Relaxed structures from a DFT study of C on N's site next to interstitial H in BN (F-43m)

They can include metastable forms, forms that only their symmetry keeps from distorting, and reference structures, such as a clean host or a free molecule. Many lattices were held, and may come from another functional. Learned potentials proposed many of the starting structures, and made any amorphous part.

A supercell with the defect (108 B, 1 C, 1 H and 107 N atoms, charge -1, net moment 1 μB), relaxed in HSE06:
217
Lattice="0 10.8294 0 -10.8294 0 0 0 0 10.8294" pbc="T T T"
B -3.609 -0.001 0
B -0.015 0.015 0.01
B -9.028 1.806 0.006
B -5.417 1.803 0.001
B -7.218 3.608 0
B 0.001 3.609 0
B -1.803 5.417 0.001
B -10.827 7.231 0.002
B -3.608 7.218 0
B -1.806 9.028 0.006
B -7.231 10.827 0.002
B -9.334 9.334 0.348
N -9.935 0.94 0.927
N -6.317 0.902 0.904
N -2.717 0.908 0.906
N -8.119 2.713 0.905
N -4.514 2.709 0.903
N -0.908 2.717 0.906
N -9.926 4.516 0.901
N -6.315 4.512 0.901
N -2.709 4.514 0.903
N -8.12 6.323 0.893
N -4.512 6.315 0.901
N -0.902 6.317 0.904
N -6.323 8.12 0.893
N -2.713 8.119 0.905
N -4.516 9.926 0.901
N -0.94 9.935 0.927
N -9.966 8.113 0.968
N -8.113 9.966 0.968
B -9.04 0.028 1.832
B -5.418 -0.001 1.804
B -1.819 0.001 1.811
B -7.222 1.809 1.808
B -3.612 1.806 1.805
B -0.001 1.819 1.811
B -9.025 3.612 1.805
B -5.415 3.609 1.804
B -1.806 3.612 1.805
B -7.22 5.419 1.799
B -3.609 5.415 1.804
B 0.001 5.418 1.804
B -9.031 7.223 1.812
B -5.419 7.22 1.799
B -1.809 7.222 1.808
B -7.223 9.031 1.812
B -3.612 9.025 1.805
B -0.029 9.04 1.832
N -8.123 0.924 2.73
N -4.515 0.904 2.709
N -0.909 0.909 2.715
N -9.929 2.719 2.716
N -6.316 2.71 2.708
N -2.71 2.71 2.708
N -8.121 4.516 2.706
N -4.512 4.512 2.706
N -0.904 4.515 2.709
N -9.928 6.314 2.713
N -6.318 6.318 2.704
N -2.71 6.316 2.708
N -8.124 8.124 2.713
N -4.516 8.121 2.706
N -0.924 8.123 2.73
N -9.938 9.938 2.74
N -6.314 9.928 2.713
N -2.719 9.929 2.716
B -7.221 0.005 3.615
B -3.613 0.001 3.612
B -0.006 0.006 3.625
B -9.026 1.816 3.62
B -5.416 1.805 3.609
B -1.807 1.807 3.612
B -7.22 3.61 3.608
B -3.61 3.61 3.609
B -0.001 3.613 3.612
B -9.026 5.415 3.61
B -5.414 5.414 3.605
B -1.805 5.416 3.609
B -7.22 7.22 3.608
B -3.61 7.219 3.608
B -0.005 7.221 3.615
B -9.03 9.03 3.62
B -5.415 9.026 3.61
B -1.816 9.026 3.62
N -9.929 0.909 4.521
N -6.315 0.904 4.514
N -2.71 0.904 4.514
N -8.121 2.712 4.515
N -4.512 2.707 4.511
N -0.904 2.71 4.514
N -9.927 4.512 4.512
N -6.315 4.51 4.508
N -2.707 4.512 4.511
N -8.12 6.314 4.509
N -4.51 6.315 4.508
N -0.904 6.315 4.514
N -9.928 8.12 4.516
N -6.314 8.12 4.509
N -2.712 8.121 4.515
N -8.12 9.928 4.516
N -4.512 9.927 4.512
N -0.909 9.929 4.521
B -9.026 0 5.42
B -5.413 -0.001 5.412
B -1.807 0.002 5.419
B -7.22 1.803 5.416
B -3.609 1.804 5.415
B -0.002 1.807 5.419
B -9.025 3.606 5.412
B -5.413 3.606 5.412
B -1.804 3.609 5.415
B -7.217 5.409 5.407
B -3.606 5.413 5.412
B 0.001 5.413 5.412
B -9.024 7.216 5.412
B -5.409 7.217 5.407
B -1.803 7.22 5.416
B -7.216 9.023 5.412
B -3.606 9.025 5.412
B 0 9.026 5.42
N -8.12 0.902 6.317
N -4.512 0.902 6.316
N -0.904 0.904 6.319
N -9.927 2.711 6.315
N -6.315 2.704 6.315
N -2.707 2.707 6.316
N -8.119 4.501 6.306
N -4.509 4.509 6.313
N -0.902 4.512 6.316
N -9.925 6.308 6.308
N -6.308 6.308 6.304
N -2.704 6.315 6.315
N -8.115 8.115 6.309
N -4.501 8.119 6.306
N -0.902 8.12 6.317
N -9.925 9.925 6.32
N -6.308 9.925 6.308
N -2.711 9.927 6.315
B -3.607 0 7.22
B -9.029 1.803 7.222
B -5.414 1.801 7.22
B -1.804 1.804 7.222
B -7.218 3.601 7.216
B -3.607 3.607 7.219
B 0 3.607 7.22
B -9.02 5.396 7.201
B -5.408 5.408 7.214
B -1.801 5.414 7.22
B -10.822 7.216 7.217
B -7.206 7.206 7.197
B -3.601 7.218 7.216
B -9.02 9.019 7.224
B -5.396 9.02 7.201
B -1.803 9.029 7.222
B -10.827 10.827 7.231
B -7.216 10.822 7.217
N -9.925 0.912 8.113
N -6.314 0.901 8.121
N -2.71 0.904 8.121
N -8.12 2.706 8.121
N -4.51 2.705 8.12
N -0.904 2.71 8.121
N -9.925 4.508 8.119
N -6.309 4.502 8.115
N -2.705 4.51 8.12
N -8.109 6.276 8.081
N -4.502 6.309 8.115
N -0.901 6.314 8.121
N -9.917 8.099 8.105
N -6.276 8.109 8.081
N -2.706 8.12 8.121
N -8.099 9.917 8.105
N -4.508 9.925 8.119
N -0.912 9.925 8.113
B -1.799 0.003 9.028
B -7.218 1.802 9.03
B -3.609 1.804 9.024
B -0.003 1.799 9.028
B -9.025 3.604 9.024
B -5.41 3.604 9.023
B -1.804 3.609 9.024
B -10.826 5.417 9.023
B -7.209 5.397 9.011
B -3.604 5.41 9.023
B -9.002 7.169 8.961
B -5.397 7.209 9.011
B -1.802 7.218 9.03
B -10.824 9.024 9.036
B -7.169 9.002 8.961
B -3.604 9.025 9.024
B -9.024 10.824 9.036
B -5.417 10.826 9.023
N -7.98 7.98 9.762
N -8.109 0.914 9.931
N -4.514 0.901 9.927
N -0.931 0.931 9.931
N -9.927 2.709 9.927
N -6.312 2.709 9.927
N -2.715 2.715 9.927
N -8.118 4.51 9.923
N -4.506 4.506 9.925
N -0.901 4.514 9.927
N -9.915 6.321 9.92
N -6.29 6.29 9.916
N -2.709 6.312 9.927
N -4.51 8.118 9.923
N -0.914 8.109 9.931
N -6.321 9.915 9.92
N -2.709 9.927 9.927
C -9.951 9.951 9.929
H -8.651 8.65 10.18
B -1.814 1.814 10.827
B -3.609 3.609 10.828
B -9.023 5.419 10.825
B -5.404 5.404 10.824
B -7.19 7.19 10.805
B -5.419 9.023 10.825
